## Rb2YbCdAs2 (P-4m2)
r2SCAN+SOC results
spin-splitting energy ΔE (VB): 34 meV
CB spin splitting: 0.00 meV

## K3Cu3Nb2Se8 (C2/c)
r2SCAN+SOC results
spin-splitting energy ΔE (VB): 0.00 meV
α (VB spin splitting): 0.00 eV Å
CB spin splitting: 0.00 meV
CB spin-splitting coefficient α: 0.00 eV Å

## La2SnO5 (No. 55)
r2SCAN+SOC results
spin-splitting energy ΔE (VB): 0.00 meV
α (VB spin splitting): 0.00 eV Å
CB spin splitting: 0.00 meV
CB spin-splitting coefficient α: 0.00 eV Å

## lithium scandium bromide (No. 5)
r2SCAN+SOC results
spin-splitting energy ΔE (VB): 0.00 meV
α (VB spin splitting): 0.06 eV Å
CB spin splitting: 0.00 meV